Formula & Symmetry & Method & Result & expt. \\
\hline
orthorhombic Ag$_{2}$SnTeS$_{2}$ & Imm2 & HSE & computed least direct gap 0.94 eV & - \\
chalcopyrite CuBSe2 & I-42d & r2SCANh & computed least direct gap 2.30 eV; computed band gap with spin-orbit coupling 2.27 eV; density 5.72 g/cm³; energy above competing phases 3 meV/atom & - \\
spinel HgCr$_{2}$O$_{4}$ & - & HSE & computed least direct gap 3.09 eV & - \\
anatase TiO2 & I41/amd & r2SCANh & computed least direct gap 3.74 eV; density 3.91 g/cm³; energy above competing phases -156 meV/atom & smallest direct gap = 3.5 eV (anatase), density = 3.89 g/cm³ (anatase) \\
rhombohedral Sc$_{2}$O$_{3}$ & R$\bar{3}$c & PBE0 & computed least direct gap 6.96 eV; density 3.94 g/cm³; energy above competing phases 40 meV/atom & Sc2O3 (bixbyite, Ia-3): band gap = 6.3 eV; Sc2O3 (body-centred cubic, Ia-3): density = 3.864 g/cm³ \\
tetragonal AgHg$_{2}$GaTe$_{4}$ & I$\bar{4}$2m & HSE & computed least direct gap 0.55 eV; computed band gap with spin-orbit coupling 0.27 eV & - \\
monoclinic CaFeTeO$_{6}$ & C2 & r2SCAN+U & computed least direct gap 0.63 eV & - \\
triclinic MoAs$_{14}$O$_{24}$ & P1 & HSE & computed least direct gap 4.49 eV; density 3.34 g/cm³; energy above competing phases 72 meV/atom & - \\
orthorhombic ZnAlSbTe & Pmc2$_{1}$ & HSE & computed least direct gap 2.04 eV & - \\
AsO2 & Pnma & HSE06+D3 & computed least direct gap 5.85 eV; density 4.42 g/cm³; energy above competing phases -4 meV/atom & - \\
monoclinic Ag$_{2}$CdGeTe$_{4}$ & Pc & HSE & computed least direct gap 0.97 eV; density 5.82 g/cm³; energy above competing phases -11 meV/atom & - \\
orthorhombic CdInON & Pca2$_{1}$ & HSE & computed least direct gap 0.70 eV; density 6.72 g/cm³; energy above competing phases 208 meV/atom & - \\